Calculated properties

scalar-relativistic PBE0 gives an isolated pair of neutral Cl and Br atoms (lowest electronic state found, classical scattering by the repulsive part of the potential, by centre-of-mass energy) (remark: not checked against measurements) a cross section for momentum transfer at an energy of 100 eV of 3.88 Å², a cross section for momentum transfer at an energy of 300 eV of 2.30 Å², a cross section for momentum transfer at an energy of 1000 eV of 1.11 Å² and a cross section for momentum transfer at an energy of 3000 eV of 0.532 Å².
scalar-relativistic ωB97M-V predicts that the titanium–vanadium neutral-atom pair in isolation (lowest electronic state found, classical scattering by the repulsive part of the potential, by centre-of-mass energy) (remark: not checked against measurements) has a cross section for momentum transfer at an energy of 100 eV of 2.94 Å², a cross section for momentum transfer at an energy of 300 eV of 1.80 Å², a cross section for momentum transfer at an energy of 1000 eV of 0.974 Å² and a cross section for momentum transfer at an energy of 3000 eV of 0.468 Å².
scalar-relativistic MP2 predicts that an isolated pair of neutral In and Tl atoms (lowest electronic state found, classical scattering by the repulsive part of the potential, by centre-of-mass energy) (remark: not checked against measurements) has a cross section for momentum transfer at an energy of 100 eV of 5.86 Å² and a cross section for momentum transfer at an energy of 300 eV of 3.89 Å².
scalar-relativistic PBE0 predicts that the krypton–tellurium neutral-atom pair in isolation (lowest electronic state found, classical scattering by the repulsive part of the potential, by centre-of-mass energy) (remark: not checked against measurements) has a cross section for momentum transfer at an energy of 100 eV of 5.45 Å², a cross section for momentum transfer at an energy of 300 eV of 3.34 Å², a cross section for momentum transfer at an energy of 1000 eV of 1.83 Å² and a cross section for momentum transfer at an energy of 3000 eV of 0.953 Å².
scalar-relativistic Hartree-Fock predicts that an isolated pair of neutral S and Xe atoms (lowest electronic state found, classical scattering by the repulsive part of the potential, by centre-of-mass energy) (remark: not checked against measurements) has a cross section for momentum transfer at an energy of 100 eV of 4.81 Å², a cross section for momentum transfer at an energy of 300 eV of 2.83 Å², a cross section for momentum transfer at an energy of 1000 eV of 1.39 Å² and a cross section for momentum transfer at an energy of 3000 eV of 0.658 Å².
scalar-relativistic ωB97M-V gives the beryllium–iron neutral-atom pair in isolation (lowest electronic state found, classical scattering by the repulsive part of the potential, by centre-of-mass energy) (remark: not checked against measurements) a cross section for momentum transfer at an energy of 100 eV of 1.63 Å², a cross section for momentum transfer at an energy of 300 eV of 0.880 Å², a cross section for momentum transfer at an energy of 1000 eV of 0.367 Å² and a cross section for momentum transfer at an energy of 3000 eV of 0.145 Å².
scalar-relativistic r2SCAN predicts that the neon–indium neutral-atom pair in isolation (lowest electronic state found, classical scattering by the repulsive part of the potential, by centre-of-mass energy) (remark: not checked against measurements) has a cross section for momentum transfer at an energy of 100 eV of 3.46 Å², a cross section for momentum transfer at an energy of 300 eV of 2.03 Å², a cross section for momentum transfer at an energy of 1000 eV of 0.993 Å² and a cross section for momentum transfer at an energy of 3000 eV of 0.466 Å².
scalar-relativistic LDA predicts that the chromium–arsenic neutral-atom pair in isolation (lowest electronic state found, classical scattering by the repulsive part of the potential, by centre-of-mass energy) (remark: not checked against measurements) has a cross section for momentum transfer at an energy of 100 eV of 3.69 Å², a cross section for momentum transfer at an energy of 300 eV of 2.28 Å², a cross section for momentum transfer at an energy of 1000 eV of 1.16 Å² and a cross section for momentum transfer at an energy of 3000 eV of 0.588 Å².
scalar-relativistic r2SCAN predicts that the scandium–niobium neutral-atom pair in isolation (lowest electronic state found, classical scattering by the repulsive part of the potential, by centre-of-mass energy) (remark: not checked against measurements) has a cross section for momentum transfer at an energy of 100 eV of 3.89 Å², a cross section for momentum transfer at an energy of 300 eV of 2.43 Å², a cross section for momentum transfer at an energy of 1000 eV of 1.31 Å² and a cross section for momentum transfer at an energy of 3000 eV of 0.643 Å².
scalar-relativistic ωB97M-V gives an isolated pair of neutral Ru and Pt atoms (lowest electronic state found, classical scattering by the repulsive part of the potential, by centre-of-mass energy) (remark: not checked against measurements) a cross section for momentum transfer at an energy of 100 eV of 4.96 Å², a cross section for momentum transfer at an energy of 300 eV of 3.36 Å², a cross section for momentum transfer at an energy of 1000 eV of 2.02 Å² and a cross section for momentum transfer at an energy of 3000 eV of 1.14 Å².
scalar-relativistic ωB97M-V predicts that the helium–sodium neutral-atom pair in isolation (lowest electronic state found, classical scattering by the repulsive part of the potential, by centre-of-mass energy) (remark: not checked against measurements) has a cross section for momentum transfer at an energy of 100 eV of 0.972 Å², a cross section for momentum transfer at an energy of 300 eV of 0.355 Å², a cross section for momentum transfer at an energy of 1000 eV of 0.111 Å² and a cross section for momentum transfer at an energy of 3000 eV of 0.0312 Å².
scalar-relativistic LDA predicts that the calcium–tungsten neutral-atom pair in isolation (lowest electronic state found, classical scattering by the repulsive part of the potential, by centre-of-mass energy) (remark: not checked against measurements) has a cross section for momentum transfer at an energy of 100 eV of 4.14 Å², a cross section for momentum transfer at an energy of 300 eV of 2.61 Å², a cross section for momentum transfer at an energy of 1000 eV of 1.45 Å² and a cross section for momentum transfer at an energy of 3000 eV of 0.760 Å².
scalar-relativistic CCSD(T) gives the potassium–cobalt neutral-atom pair in isolation (lowest electronic state found, classical scattering by the repulsive part of the potential, by centre-of-mass energy) (remark: not checked against measurements) a cross section for momentum transfer at an energy of 100 eV of 3.00 Å², a cross section for momentum transfer at an energy of 300 eV of 1.80 Å², a cross section for momentum transfer at an energy of 1000 eV of 0.974 Å² and a cross section for momentum transfer at an energy of 3000 eV of 0.470 Å².
scalar-relativistic Hartree-Fock gives the aluminum–thallium neutral-atom pair in isolation (lowest electronic state found, classical scattering by the repulsive part of the potential, by centre-of-mass energy) (remark: not checked against measurements) a cross section for momentum transfer at an energy of 100 eV of 4.17 Å², a cross section for momentum transfer at an energy of 300 eV of 2.57 Å², a cross section for momentum transfer at an energy of 1000 eV of 1.32 Å² and a cross section for momentum transfer at an energy of 3000 eV of 0.660 Å².
scalar-relativistic ωB97M-V predicts that the magnesium–potassium neutral-atom pair in isolation (lowest electronic state found, classical scattering by the repulsive part of the potential, by centre-of-mass energy) (remark: not checked against measurements) has a cross section for momentum transfer at an energy of 100 eV of 3.23 Å², a cross section for momentum transfer at an energy of 300 eV of 1.61 Å², a cross section for momentum transfer at an energy of 1000 eV of 0.717 Å² and a cross section for momentum transfer at an energy of 3000 eV of 0.297 Å².
scalar-relativistic LDA predicts that the sulfur–rhenium neutral-atom pair in isolation (lowest electronic state found, classical scattering by the repulsive part of the potential, by centre-of-mass energy) (remark: not checked against measurements) has a cross section for momentum transfer at an energy of 100 eV of 3.94 Å², a cross section for momentum transfer at an energy of 300 eV of 2.50 Å², a cross section for momentum transfer at an energy of 1000 eV of 1.34 Å² and a cross section for momentum transfer at an energy of 3000 eV of 0.688 Å².